{"compound": "Sc₅Ge₃", "space_group": "P6₃/mcm, No. 193", "method": "r2SCANh", "volume per atom [Å³ per atom]": 20}
{"compound": "AlNiY", "space_group": "P-62m, No. 189", "method": "vdW-DF2", "volume per atom [Å³ per atom]": 19}